When C–O bond scission in CO* to give C* and O* on Mo(110) at a precoverage of 6.2 Br/nm² (simulation cell of 1.12 nm² in the surface plane) is calculated with r2SCAN+rVV10//rev-vdW-DF2 (remark: the same calculation in rev-vdW-DF2 missed its lab check on clean surfaces' barriers; the barrier may be too high, as the path starts above the reactants' lowest state), the activation barrier relative to the adsorbed reactant is 1.04 eV, the E_a of the reverse step, with the products adsorbed apart as the reference is 2.73 eV and the change in transition-state energy from the clean surface, with both energies relative to the gas is 0.30 eV.
We ran r2SCAN+rVV10//rev-vdW-DF2 on the reaction Ir(cod)(Cp)* → Ir(cyclo[CCHCHCHCH])(cod)* + H* on Ir(211) precovered with 7.7 NH per nm² (1.82 nm² cell, cod: 1,5-cyclooctadiene) (remark: the same calculation in rev-vdW-DF2 missed its lab check on clean surfaces' barriers; an adsorbate's ring lies on the surface, and has nearly left its metal) and found that its activation barrier relative to the adsorbed reactant is 1.15 eV.
We ran optB88-vdW//rev-vdW-DF2 on the reaction RhCl(CO)2* → Rh(CO)2* + Cl* on Rh(211) precovered with 7.5 CO per nm² (1.07 nm² cell) (remark: the same calculation in rev-vdW-DF2 missed its lab check on clean surfaces' barriers) and found that its activation barrier relative to the adsorbed reactant is 0.71 eV.
When the reaction HCOOH* → CHOH* + O* on Ru(0001) precovered with 2.9 tmm per nm² (1.02 nm² cell, tmm: trimethylenemethane) is calculated with optB88-vdW//rev-vdW-DF2 (remark: the same calculation in rev-vdW-DF2 missed its lab check on clean surfaces' barriers; the barrier may be too high, as the path starts above the reactants' lowest state), the activation barrier relative to the adsorbed reactant is 1.08 eV, the transition-state energy relative to the gas-phase reactant is 0.60 eV and the change in transition-state energy from the clean surface, with both energies relative to the gas is 0.83 eV.
We ran RPBE//rev-vdW-DF2 on the reaction Cu(dmap)2* → Cu(CH3N(CH3)CH2C(CH3)O)(dmap)* + H* on Al-terminated θ-CuAl2(001) precovered with 16.4 H per nm² (1.83 nm² cell, dmap: 1-dimethylamino-2-propoxide) (remark: the surface itself rearranges; a bond is so stretched that an adsorbate may be little more than its pieces; the layer rearranges into a higher form than its reference, and a lower one may exist; an adsorbed state may be short-lived; it may split as it lands; the saddle has no imaginary mode on a rigid slab; may include a further rebuilding of the surface) and found that its activation barrier relative to the adsorbed reactant is 2.08 eV.
We ran rev-vdW-DF2 on Ir(CH2CHCH2)(ads) → Ir(CH2CHCH)(ads) + H(ads) on Si-terminated IrSi(011), axes b < a < c, at an Si precoverage of 15.3 nm⁻² (simulation cell of 1.57 nm² in the surface plane) (remark: this method missed its lab check on clean surfaces' barriers; the surface itself rearranges; an adsorbed state may be short-lived; the layer is metastable) and found that its activation barrier relative to the adsorbed reactant is 2.38 eV.